DFT results

the H adatom on CH3-precovered, Si-terminated NbSi2(10-12) (7.8 CH3 per nm²) (lateral cell area: 1.53 nm²) was studied in r2SCAN+rVV10//rev-vdW-DF2 (remark: the same calculation in rev-vdW-DF2 missed its lab check on clean surfaces; the surface itself rearranges; may include a further rebuilding of the surface), where its formation energy (against H2(g)) equals -0.60 eV and its change in adsorption energy from the clean surface (positive if weaker) equals -0.06 eV. Within RPBE//rev-vdW-DF2, CCF2 adsorbed on Rh(100) (remark: the same calculation in rev-vdW-DF2 missed its lab check) is found to have a formation energy (against CH4(g), HF(g) and H2(g)) of 3.92 eV. CH2OH adsorbed on the Ir(211) surface precovered with 1.8 × 10^14 CH2CHCH2/cm² (lateral cell area: 1.09 nm²) was studied in rev-vdW-DF2 (remark: this method missed its lab check on clean surfaces), where its formation energy (against CH4(g), H2O(g) and H2(g)) equals 0.40 eV. Within rev-vdW-DF2, SiBr2CH3 adsorbed on Si-terminated hexagonal MoSi2(10-11) (remark: this method missed its lab check; some starts fell apart, so it may be short-lived) is found to have a formation energy (against CH4(g), SiH4(g), HBr(g) and H2(g)) of -2.23 eV.